PET-OMAD-S (machine-learned potential) predicts that ordered Sc0.6In0.2Al0.2N in No. 44 has a frequency of the lowest Γ-point optical mode (negative values denote imaginary frequencies) of -90.37 cm^-1. rVV10 predicts that ordered ZrS0.5Se1.25Te0.25 in No. 156 has a frequency of the lowest Γ-point optical mode (negative values denote imaginary frequencies) of 17.18 cm^-1. PET-OMat-S+D3(BJ) (machine-learned potential) predicts that ordered Hf0.5Zr0.5S1.5Se0.5 in No. 6 (-1% uniaxial strain along [001]) has a frequency of the lowest Γ-point optical mode (negative values denote imaginary frequencies) of 66.81 cm^-1. HSE06+D3 gives Bi2 O1 S2 in No. 129 (+2.25% shear strain between [001] and [100]) a frequency of the lowest Γ-point optical mode (negative values denote imaginary frequencies) of 23.48 cm^-1. optB88-vdW predicts that GeSb2S2Te2 in R3m has a frequency of the lowest Γ-point optical mode (negative values denote imaginary frequencies) of 28.50 cm^-1. HSE gives Br6 Cs1 Mg1 Sb1 in No. 149 a frequency of the lowest Γ-point optical mode (negative values denote imaginary frequencies) of 26.98 cm^-1. HSE gives Bi2O2S in P-3m1 (+2% biaxial strain in the (0001) plane, other dimensions held) a frequency of the lowest Γ-point optical mode (negative values denote imaginary frequencies) of 34.02 cm^-1. GGA-PBEsol gives Ag2 O7 P2 in No. 12 (+2.25% shear strain between [001] and [010]) a frequency of the lowest Γ-point optical mode (negative values denote imaginary frequencies) of 50.23 cm^-1. GGA-PBEsol predicts that Mo1 Ta4 in No. 166 has a frequency of the lowest Γ-point optical mode (negative values denote imaginary frequencies) of 126.8 cm^-1. PET-OMat-S (machine-learned potential) predicts that Mg1 Pt2 Sc1 Y1 in No. 119 (+1.5% biaxial strain in the (001) plane, other dimensions held) has a frequency of the lowest Γ-point optical mode (negative values denote imaginary frequencies) of 49.45 cm^-1. r²SCAN predicts that NbO in Pm-3m has a frequency of the lowest Γ-point optical mode (negative values denote imaginary frequencies) of 132.9 cm^-1. SevenNet-l3i5 (machine-learned potential) predicts that Ag1 Al1 Co2 in No. 156 has a frequency of the lowest Γ-point optical mode (negative values denote imaginary frequencies) of 58.09 cm^-1. r²SCAN predicts that sodium sulfate in No. 121 has a frequency of the lowest Γ-point optical mode (negative values denote imaginary frequencies) of 80.67 cm^-1, an average ε_∞ of 1.924, a directionally averaged long-wavelength refractive index of 1.387 and a refractive index difference n_e − n_o of 0.002. Experimentally, Na2SO4 (Fddd) has a refractive index of 1.477 (at 589 nm, 293 K). Experimentally, Na2SO4 (thenardite, Fddd) has a size of the birefringence of 0.013. r²SCAN predicts that Ba1 Mo1 O6 Sr1 Zn1 in No. 216 has a frequency of the lowest Γ-point optical mode (negative values denote imaginary frequencies) of -69.50 cm^-1, an average ε_∞ of 4.852, a directionally averaged long-wavelength refractive index of 2.203 and a refractive index difference n_e − n_o of 0.000. HSE gives C3 Ge2 Mo1 in No. 156 a frequency of the lowest Γ-point optical mode (negative values denote imaginary frequencies) of 102.1 cm^-1. HISS predicts that La1 Ni2 Sc1 Sn2 in No. 164 (at 1 GPa) has a frequency of the lowest Γ-point optical mode (negative values denote imaginary frequencies) of 96.20 cm^-1. HSE predicts that hexagonal tungsten mononitride in No. 187 has a frequency of the lowest Γ-point optical mode (negative values denote imaginary frequencies) of 488.5 cm^-1. r²SCAN predicts that MnCoZn4 in P4/mmm (remark: doubtful) has a frequency of the lowest Γ-point optical mode (negative values denote imaginary frequencies) of 92.07 cm^-1. PET-OMAD-S (machine-learned potential) predicts that As6 Mg4 Sb1 V1 in No. 8 has a frequency of the lowest Γ-point optical mode (negative values denote imaginary frequencies) of 26.39 cm^-1. HSE03 gives ordered Zn0.25Cd0.75S0.25Se0.5Te0.25 in No. 8 a frequency of the lowest Γ-point optical mode (negative values denote imaginary frequencies) of 35.26 cm^-1. r²SCAN gives Cu2 Mg1 Se4 Si1 in No. 121 a frequency of the lowest Γ-point optical mode (negative values denote imaginary frequencies) of 62.20 cm^-1. GGA-PBEsol predicts that Mg2AuSn in P4/mmm has a frequency of the lowest Γ-point optical mode (negative values denote imaginary frequencies) of 54.20 cm^-1, a ρ_ph(300 K) in the ab plane of 7.067 μΩ-cm, a phonon resistivity ρ_ph parallel to c at T = 300 K of 10.35 μΩ-cm, an electron-phonon coupling strength λ of 0.533 and an electron mean free path at 300 K of 10.80 nm. PET-OMat-S (machine-learned potential) predicts that Al3 Pd2 Y1 in No. 191 (+3% biaxial strain in the (10-10) plane) has a frequency of the lowest Γ-point optical mode (negative values denote imaginary frequencies) of 57.37 cm^-1. GGA-PBEsol gives ordered Mg0.6Zn0.4S in No. 160 a frequency of the lowest Γ-point optical mode (negative values denote imaginary frequencies) of 44.12 cm^-1, an average ε_∞ of 4.874, a directionally averaged long-wavelength refractive index of 2.208 and a refractive index difference n_e − n_o of -0.045. GGA-PBEsol predicts that B4 Nb1 Ni1 in No. 65 has a frequency of the lowest Γ-point optical mode (negative values denote imaginary frequencies) of 63.05 cm^-1, an electron-phonon coupling strength λ of 0.893 and an electron mean free path at 300 K of 2.351 nm. HISS predicts that As1 In3 S4 Zn1 in No. 1 has a frequency of the lowest Γ-point optical mode (negative values denote imaginary frequencies) of 73.42 cm^-1. GGA-PBEsol gives Ag1 Pd2 W1 in No. 123 a frequency of the lowest Γ-point optical mode (negative values denote imaginary frequencies) of 93.86 cm^-1. SevenNet-0 (machine-learned potential) gives VWCu2 in Cmmm a frequency of the lowest Γ-point optical mode (negative values denote imaginary frequencies) of 57.36 cm^-1. GGA-PBEsol gives ordered Sn0.0625Ge0.75Si0.1875 in No. 156 (-3% biaxial strain in the (0001) plane) a frequency of the lowest Γ-point optical mode (negative values denote imaginary frequencies) of 29.34 cm^-1. GGA-PBEsol gives B1 Ir4 Mg2 Sc2 in No. 139 a frequency of the lowest Γ-point optical mode (negative values denote imaginary frequencies) of 82.90 cm^-1. GGA-PBEsol gives C1 Si1 Sn3 in No. 160 a frequency of the lowest Γ-point optical mode (negative values denote imaginary frequencies) of 19.03 cm^-1. GGA-PBEsol predicts that CsAgAsCl6 in C2 (+0.5% uniaxial strain along [001]) has a frequency of the lowest Γ-point optical mode (negative values denote imaginary frequencies) of 25.98 cm^-1.